DFT results

SevenNet-l3i5 (machine-learned potential) predicts that MoFe2InN [P4/mmm] has an elastic constant C11 of 175.4 GPa, an elastic constant C12 of 207.6 GPa, an elastic constant C13 of 150.3 GPa, an elastic constant C33 of 269.4 GPa and an elastic constant C44 of 55.15 GPa.

PET-OMAD-S (machine-learned potential) gives ordered Li0.5Na0.5AgSe [P-3m1] (remark: doubtful: the cell is unstable against strain in DFT) an elastic constant C11 of 62.64 GPa, an elastic constant C12 of 60.92 GPa, an elastic constant C13 of 18.14 GPa, an elastic constant C33 of 41.33 GPa and an elastic constant C44 of 4.33 GPa.

HSE06 hybrid DFT predicts that Pt2PdZn4 [I4/mmm] (remark: doubtful: the cell is unstable against strain in DFT) has an elastic constant C11 of 149.5 GPa, an elastic constant C12 of 162.4 GPa, an elastic constant C13 of 101.0 GPa, an elastic constant C33 of 248.9 GPa and an elastic constant C44 of 78.25 GPa.

PET-OMAD-S (machine-learned potential) predicts that bcc V has an elastic constant C11 of 214.2 GPa, an elastic constant C12 of 136.2 GPa, an elastic constant C44 of -5.29 GPa and a highest zone-centre vibration of the computed cell of 269.4 cm⁻¹. In the lab, it shows a C11 of 227.9 GPa (single crystal, 293 K, ultrasonic), a C12 of 119.08 GPa (cubic, single crystal, 150 K) and a C44 of 42.6 GPa (single crystal).

PET-MAD-S 1.6 (machine-learned potential) gives In4GaNSb4 [R3m] an elastic constant C11 of 46.72 GPa, an elastic constant C12 of 57.52 GPa, an elastic constant C13 of 31.54 GPa, an elastic constant C33 of 99.58 GPa and an elastic constant C44 of 14.80 GPa.

SevenNet-l3i5 (machine-learned potential) predicts that CoRh2Au [I-4m2] has an elastic constant C11 of 210.0 GPa, an elastic constant C12 of 225.8 GPa, an elastic constant C13 of 171.9 GPa, an elastic constant C33 of 283.4 GPa and an elastic constant C44 of 60.81 GPa.

EAM (force field) predicts that MgAuCu2 [I-4m2] has an elastic constant C11 of 125.0 GPa, an elastic constant C12 of 136.8 GPa, an elastic constant C13 of 106.0 GPa, an elastic constant C33 of 153.9 GPa and an elastic constant C44 of 37.71 GPa.

PET-OMAD-S (machine-learned potential) gives ZrInSn2 [P4/mmm] an elastic constant C11 of 83.07 GPa, an elastic constant C12 of 88.03 GPa, an elastic constant C13 of 64.43 GPa, an elastic constant C33 of 119.2 GPa and an elastic constant C44 of 40.83 GPa.

GGA-PBEsol gives Ba2InBiO6 [R-3] (remark: doubtful: the cell is unstable against strain in DFT) an elastic constant C11 of 130.4 GPa, an elastic constant C12 of 170.0 GPa, an elastic constant C13 of 78.50 GPa, an elastic constant C33 of 203.7 GPa and an elastic constant C44 of -7.68 GPa.

SevenNet-0 (machine-learned potential) predicts that PdIrGe [P4/nmm] has an elastic constant C11 of 177.5 GPa, an elastic constant C12 of 148.8 GPa, an elastic constant C13 of 144.2 GPa, an elastic constant C33 of 289.1 GPa and an elastic constant C44 of -26.73 GPa.

SevenNet-0 (machine-learned potential) gives TiTaMo2Ge2 [P4mm] (remark: doubtful: the cell is unstable against strain in DFT) an elastic constant C11 of 187.6 GPa, an elastic constant C12 of 198.2 GPa, an elastic constant C13 of 150.4 GPa, an elastic constant C33 of 307.4 GPa and an elastic constant C44 of 28.81 GPa.

PET-OMAD-S (machine-learned potential) predicts that Rb3BiSe4 [I-43m] has an elastic constant C11 of 31.30 GPa, an elastic constant C12 of 6.59 GPa and an elastic constant C44 of 0.16 GPa.

rVV10 predicts that TaPtS3Se [P3m1] (remark: doubtful: the cell is unstable against strain in DFT) has an elastic constant C11 of 86.25 GPa, an elastic constant C12 of 95.39 GPa, an elastic constant C13 of 19.43 GPa, an elastic constant C33 of 53.56 GPa and an elastic constant C44 of -1.61 GPa.

PET-OMat-S (machine-learned potential) predicts that AuCoP [P4/nmm] (remark: doubtful: the cell is unstable against strain in DFT) has an elastic constant C11 of 161.4 GPa, an elastic constant C12 of 116.8 GPa, an elastic constant C13 of 105.1 GPa, an elastic constant C33 of 209.8 GPa and an elastic constant C44 of -12.61 GPa.

GGA-PBEsol predicts that BaAu2Te2 [I4/mmm] (remark: doubtful: the cell is unstable against strain in DFT) has an elastic constant C11 of 81.16 GPa, an elastic constant C12 of 31.00 GPa, an elastic constant C13 of 44.01 GPa, an elastic constant C33 of 78.69 GPa and an elastic constant C44 of -34.88 GPa.

MACE-MPA-0 (machine-learned potential) gives SnHg2MgTe4 [I-4] (remark: doubtful: the cell is unstable against strain in DFT) an elastic constant C11 of 41.20 GPa, an elastic constant C12 of 33.20 GPa, an elastic constant C13 of 32.79 GPa, an elastic constant C33 of 40.46 GPa and an elastic constant C44 of -9.77 GPa.

GGA-PBEsol predicts that TlNa2CuO2 [I4mm] (remark: doubtful: the cell is unstable against strain in DFT) has an elastic constant C11 of 78.41 GPa, an elastic constant C12 of 31.31 GPa, an elastic constant C13 of 43.20 GPa, an elastic constant C33 of 76.95 GPa and an elastic constant C44 of -5.20 GPa.

PET-OMAD-S (machine-learned potential) gives Zr3Pt3Ge2C [I-4m2] an elastic constant C11 of 206.0 GPa, an elastic constant C12 of 108.5 GPa, an elastic constant C13 of 146.7 GPa, an elastic constant C33 of 184.1 GPa and an elastic constant C44 of -26.32 GPa.

PET-OMAD-S (machine-learned potential) predicts that ordered AgIn1.5Al1.5 [R32] has an elastic constant C11 of 24.80 GPa, an elastic constant C12 of 93.38 GPa, an elastic constant C13 of 56.55 GPa, an elastic constant C33 of 79.33 GPa and an elastic constant C44 of -22.74 GPa.

GGA-PBEsol predicts that ordered K0.5Li0.5MgAs [P4mm] (remark: doubtful: the cell is unstable against strain in DFT) has an elastic constant C11 of 73.96 GPa, an elastic constant C12 of 1.93 GPa, an elastic constant C13 of 13.09 GPa, an elastic constant C33 of 25.39 GPa and an elastic constant C44 of -37.95 GPa.

SevenNet-l3i5 (machine-learned potential) gives VMo2SiC4 [P3m1] (remark: doubtful: it relaxed to a cell whose proportions differ from the given one's by over 8%) an elastic constant C11 of 267.5 GPa, an elastic constant C12 of 162.0 GPa, an elastic constant C13 of 193.1 GPa, an elastic constant C33 of 304.2 GPa and an elastic constant C44 of -25.58 GPa.

SevenNet-0+D3(BJ) (machine-learned potential) gives Ti2N2O [I4/mmm] an elastic constant C11 of 188.9 GPa, an elastic constant C12 of 200.5 GPa, an elastic constant C13 of 131.1 GPa, an elastic constant C33 of 208.4 GPa and an elastic constant C44 of 18.38 GPa.

GGA-PBEsol predicts that Ta2NbSn2 [P4/mbm] (remark: doubtful: the cell is unstable against strain in DFT) has an elastic constant C11 of 84.45 GPa, an elastic constant C12 of 272.4 GPa, an elastic constant C13 of 130.2 GPa, an elastic constant C33 of 205.0 GPa and an elastic constant C44 of 105.7 GPa.

PET-OMat-S+D3(BJ) (machine-learned potential) predicts that MgSc2Se4 [R-3m] has an elastic constant C11 of 53.86 GPa, an elastic constant C12 of 26.08 GPa, an elastic constant C13 of 24.08 GPa, an elastic constant C33 of 41.79 GPa and an elastic constant C44 of -29.68 GPa.

MACE-MPA-0 (machine-learned potential) predicts that AlZrCN [R3m] has an elastic constant C11 of 379.3 GPa, an elastic constant C12 of 193.1 GPa, an elastic constant C13 of 85.07 GPa, an elastic constant C33 of 421.3 GPa and an elastic constant C44 of 8.37 GPa.

PET-OMat-S (machine-learned potential) predicts that K2BaS2 [I4/mmm] (remark: doubtful: the cell is unstable against strain in DFT) has an elastic constant C11 of 53.30 GPa, an elastic constant C12 of 8.03 GPa, an elastic constant C13 of 9.08 GPa, an elastic constant C33 of 68.25 GPa and an elastic constant C44 of -28.09 GPa.

SevenNet-0 (machine-learned potential) predicts that HfRhIrSn [F-43m] (remark: doubtful: the cell is unstable against strain in DFT) has an elastic constant C11 of 159.3 GPa, an elastic constant C12 of 192.2 GPa and an elastic constant C44 of 34.24 GPa.

GGA-PBEsol predicts that MgAgZn2Se4 [I-42m] has an elastic constant C11 of 55.58 GPa, an elastic constant C12 of 56.38 GPa, an elastic constant C13 of 54.04 GPa, an elastic constant C33 of 80.78 GPa and an elastic constant C44 of 18.89 GPa.

GGA-PBEsol predicts that LaRu2B2 [I4/mmm] (remark: doubtful: the cell is unstable against strain in DFT) has an elastic constant C11 of -84.68 GPa, an elastic constant C12 of 397.1 GPa, an elastic constant C13 of 61.67 GPa, an elastic constant C33 of 177.8 GPa and an elastic constant C44 of 16.64 GPa.

MACE-MPA-0 (machine-learned potential) predicts that B5N2As2Sb [R3m] (remark: doubtful: the cell is unstable against strain in DFT) has an elastic constant C11 of 102.2 GPa, an elastic constant C12 of 210.2 GPa, an elastic constant C13 of 103.6 GPa, an elastic constant C33 of 392.5 GPa and an elastic constant C44 of 48.29 GPa.

GGA-PBEsol predicts that AgLiZnTe2 [P3m1] (remark: doubtful: the cell is unstable against strain in DFT) has an elastic constant C11 of 38.89 GPa, an elastic constant C12 of 22.33 GPa, an elastic constant C13 of 13.36 GPa, an elastic constant C33 of 53.99 GPa and an elastic constant C44 of -13.36 GPa.

GGA-PBEsol predicts that PbSiP2 [I-42d] (remark: doubtful: the cell is unstable against strain in DFT) has an elastic constant C11 of 130.7 GPa, an elastic constant C12 of 70.52 GPa, an elastic constant C13 of 43.60 GPa, an elastic constant C33 of 52.68 GPa and an elastic constant C44 of 20.98 GPa.